{"compound": "In-Ga-Zn oxide (amorphous, 2:1:1 metal atomic ratio)", "system": "O atom (bonded to 3 In; 1.88 Å from the defect) at interstitial H (charge -1; as a hydroxyl; nearest metals In at 2.5 Å, Zn at 2.6 Å, Ga at 2.6 Å, In at 2.6 Å and In at 3.0 Å)", "method": "LAK on r2SCAN geometries", "remark": "such values missed their lab check; a learned potential made the glass; it may ionize in a larger cell; metals trap two of the electrons, and in HSE06 such forms are almost never as stable as charge +1; includes a lasting rearrangement of the glass", "¹⁷O quadrupole coupling constant (C_Q) [MHz]": 4.38}
{"compound": "HF2⁻-mediated Si–O bond scission in the SiO2 model cluster Si(OH)F2-OSiH3 in water", "system": "3 further explicit waters, etchant at 1 mol/L, associative path", "method": "PBE0-D3(BJ)/SMD//B3LYP-D4", "remark": "this method missed its lab check", "relative Gibbs energy of the pre-reactive complex (25 °C, separated reactants as zero) [kJ mol⁻¹]": 10.9, "first transition-state free energy referenced to the reactants at infinite separation (silicon–fluorine bond formation, 25 °C) [kJ mol⁻¹]": 30.2, "free energy of intermediate 1 (adduct) at 25 °C with respect to the separated reactants [kJ mol⁻¹]": -1.3, "ΔG(TS2, Si–F formation + H transfer) vs. separated reactants at 25 °C [kJ mol⁻¹]": 36.2, "relative free energy at 25 °C of the adduct formed as the second intermediate, with the sum of the isolated reactants set to zero [kJ mol⁻¹]": 19.4, "relative Gibbs energy of intermediate 3 (adduct, 25 °C, separated reactants = 0) [kJ mol⁻¹]": 9.8}
{"compound": "Si-terminated IrSi(011) slab with one Hf atom substituted for Si in its uppermost atomic plane", "system": "axes b < a < c", "method": "BEEF-vdW on rescaled rev-vdW-DF2 geometries", "remark": "the same calculation in rev-vdW-DF2 missed its lab check on pure metals; reference state: a whole plane shifted sideways, so it may depend on the slab's size", "segregation energy ΔE_seg referenced to a like site 4.5 Å beneath the surface (negative values favour this site) [eV]": -0.44}
{"compound": "aqueous cleavage of the Sn-O bond of Sn(OH)3-OGa(OH)2(H2O) (a cluster model of an oxide of In, Ga, Zn or Sn, such as IGZO or ITO) by HF with H3O⁺", "system": "3 further explicit waters, etchant at 1 mol/L, its parts already together, a path on which the metal first binds the new group", "method": "ωB97M-V/SMD//B3LYP-D4", "remark": "this method missed its lab check; includes the metal's uptake of water; the metal may hold too few waters; forms with a further bridge, which can be much lower, were left out", "relative Gibbs energy of the pre-reactive complex (25 °C, separated reactants as zero) [kJ mol⁻¹]": -85.1, "first transition-state free energy referenced to the reactants at infinite separation (tin–fluorine bond formation, 25 °C) [kJ mol⁻¹]": -56.0, "free energy of intermediate 1 (bond not yet cleaved, new ligand other than water bound to the metal) at 25 °C with respect to the separated reactants [kJ mol⁻¹]": -119.0, "Gibbs energy of the 2nd intermediate with respect to the infinitely separated reactants at 25 °C (bond retained, new group other than water coordinated to the metal) [kJ mol⁻¹]": -64.3, "Gibbs free energy change from the isolated reactants to transition state 3 (tin–oxygen bond scission) at 25 °C [kJ mol⁻¹]": -61.0, "Gibbs free energy of the product complex relative to the separated reactants at 25 °C [kJ mol⁻¹]": -111.3}
{"compound": "AlH2Cp adsorbed on Al-terminated Al3Ta(110)", "method": "detailed balance with unit sticking on r2SCAN+rVV10//rev-vdW-DF2", "remark": "the same calculation in rev-vdW-DF2 missed its lab check on binding energies", "log10 k_des (s⁻¹) at 200 °C": -10.3, "log10 k_des (s⁻¹) at 300 °C": -5.3, "log10 k_des (s⁻¹) at 400 °C": -1.9}
{"compound": "Y-substituted rutile TiO2 (8-f.u. supercell, 2 Y_Ti, 1 oxygen vacancy)", "system": "lowest arrangement found, (110) film clamped to the lattice of IrO2, space group Cm, the ideal rutile cell's axes a ≤ b", "method": "DFT (PBEsol)", "remark": "the same calculation in PBEsol on the r2SCAN+rVV10 structure missed its lab check; the rutile cell is partly reconstructed; for one orientation of the dopants", "optical relative permittivity parallel to a": 5.30, "clamped-ion permittivity along the b axis": 5.60, "ε^∞_cc": 6.00}
{"compound": "HfO2:La,F (P21/c monoclinic) with 3.12% cation-site La and 1.56% anion-site F", "system": "stress-free, one quasi-random Hf31LaO63F cell", "method": "r2SCAN meta-GGA", "remark": "not checked against measurements", "min(a_pc, b_pc, c_pc) [Å]": 5.139, "intermediate pseudocubic lattice constant [Å]": 5.198, "max(a_pc, b_pc, c_pc) [Å]": 5.312}
{"compound": "Ru(0001) (clean surface)", "system": "C atom (bonded to H, 2 C and Ru, and to 2 Ru of the surface) of intact adsorbed (benzene)(1,3-cyclohexadiene)ruthenium, coverage 0.99 per nm²", "method": "r2SCAN+rVV10", "remark": "partly dissociated, with a bond stretched by over 18%; at best metastable, as a reacted form is lower", "d(C–H) [Å]": 1.21, "d(C–C) [Å]": 1.47, "d(C–Ru) [Å]": 2.39, "d_min(C_ads–Ru_surf) [Å]": 2.25, "longest C–Ru bond length to the surface [Å]": 2.41, "height above the topmost non-hydrogen atom of the adsorbate-free surface [Å]": 1.9}
{"compound": "gas-phase ion-pair formation e⁻ + Ir(EtCp)(C2H4)2 → Ir(EtCp)(C2H4)⁻ + C2H4⁺ + e⁻", "method": "ωB97M-V//ωB97X-D3(BJ)", "remark": "not checked against measurements", "reaction threshold energy from thermochemistry at 0 K [eV]": 11.45}
{"compound": "low-density a-InGaZnO4 (ρ = 5.24 g/cm³)", "system": "O atom (bonded to 1 In, 1 Ga and 1 Zn; 3.66 Å from the defect) at interstitial H (charge -1; as a hydroxyl; nearest metals Ga at 2.6 Å, In at 2.7 Å, In at 2.7 Å, In at 2.9 Å and Zn at 3.0 Å)", "method": "r2SCAN meta-GGA", "remark": "not checked against measurements; a learned potential made the glass; metals trap two of the electrons, and in HSE06 such forms are almost never as stable as charge +1; includes a lasting rearrangement of the glass; without the cell's charged background, about 0.2 eV higher per unit of positive charge; with the core hole its sign may differ", "O 1s binding energy shift in the initial-state approximation, relative to the O mean in the pristine film [eV]": 0.06, "initial-state ΔBE(O 1s) vs. the same atom without the defect [eV]": -0.03}
{"compound": "the reaction H2* + Br* → HBr* + H* on Al-terminated Al3Ti(110)", "method": "rev-vdW-DF2", "remark": "DFT didn't follow the whole path", "breaking H–H bond length in the transition state [Å]": 1.39, "transition-state H–Br distance for the bond being formed [Å]": 1.54, "transition-state imaginary-mode wavenumber with immobile slab atoms, sign dropped [1/cm]": 276, "net atomic Bader charges summed over the adsorbate in the transition state [e]": -0.81, "ΔE_ZPE‡ for the forward reaction [eV]": -0.04}
{"compound": "amorphous Si3N4 with surface densities of 4.3 NH2 and 4.3 NH per nm²", "system": "reaction N-[C3H7Cl2Si]* + HfCl4 → N-HfCl3* + [C3H7Cl2Si]Cl at a full inhibitor layer of trichloro(propyl)silane (bound by Si(nPr)Cl3 + H* → SiC3H7Cl2* + HCl; 2.6 per nm²), 1.16 nm² cell, gas at 10 Pa", "method": "transition-state theory on optB88-vdW//r2SCAN+rVV10", "remark": "not checked against measurements; a higher saddle may lie on the way; its edge-sharing tetrahedra may be unusually reactive; one patch of a glass that a learned potential made; the slab has a lower form; with estimated vibrations", "log k (base 10, k in s⁻¹) for the surface reaction from the adsorbed state at 250 °C": -17.5}